Computed values

With PBEsol, we obtain for a neutral H interstitial in CuAl4 (I4/mmm) (25-atom cell) (remark: doubtful: the k-mesh, or the interpolation on it, may be too coarse) a density of states within about 0.4 eV of the Fermi level of 0.315 states/eV per atom.
Calculations on Bi2Ba5P (P-1) with PBEsol yield a density of states within about 0.4 eV of the Fermi level of 0.621 states/eV per atom.
Calculations on a neutral Te monovacancy in Y8Si3Te3Se (R-3m) (supercell of 30 atoms) with PBEsol yield a density of states within about 0.4 eV of the Fermi level of 0.514 states/eV per atom.
Calculations on neutral Ni on the Cu site in CuNiSrSi (P-6m2) (supercell of 32 atoms) with PBEsol yield a density of states within about 0.4 eV of the Fermi level of 0.501 states/eV per atom.